r²SCAN+rVV10 predicts that the KMgF3(110)–Co(0001) interface (remark: this method failed a lab check: a work of adhesion's change between two substrates) has an interfacial work of separation of 0.600 J/m^2, a metal–substrate work of adhesion Wa (not exceeding 2σ_metal) of 0.601 J/m^2 and an equilibrium contact angle of 140 deg.
r²SCAN+rVV10 gives Fddd TiGe2(001) on P42/mnm MoO2(101) an interfacial work of separation of 2.15 J/m^2 and a shortest interatomic distance across the interface of 2.06 Å.